Calculated properties

PBEsol+D3(BJ) gives the neutral point defect V_O (site 2 of 2) in orthorhombic ZnCa₂O₃ (space group No. 71) (30-atom supercell, referenced to the pure elements) (remark: doubtful: it includes the strain energy of another functional's geometry) an E_form of 5.82 eV.
r2SCAN+rVV10 gives the neutral point defect V_H in trigonal BiMgBaH (space group No. 156) (32-atom supercell, referenced to the pure elements) an E_form of 1.07 eV.
DFT (r2SCAN) predicts that the neutral point defect V_W (next to 4 Ti and 4 W) in orthorhombic WTi (space group No. 59) (supercell size: 32 atoms, chemical potential limit: Ti-rich) has an E_form of 2.49 eV.
PET-MAD-S 1.6 (machine-learned potential) gives the neutral point defect V_Zr (site 3 of 4) in monoclinic Zr₇CN₆ (space group No. 12) (42-atom supercell, referenced to the pure elements) an E_form of 2.81 eV.